DFT results

Formula & Space group & System & Theory & Result \\
\hline
NbVO4 & Cmmm & - & DFT (r2SCAN) & mean specific surface energy of the Wulff polyhedron 1.03 J m⁻²; proportion of the equilibrium particle surface occupied by the dominant facet type 40 %; Wulff shape flatness 1.53; elongation ratio of the Wulff shape 1.06; formation energy of a 5 nm nanoparticle -2.687 eV/atom \\
Sr$_3$SiO$_5$ (tristrontium silicate) & P4/ncc, tetragonal & (110) surface plane & DFT (r2SCAN) & γ$_{surf}$ 1.29 J m⁻² \\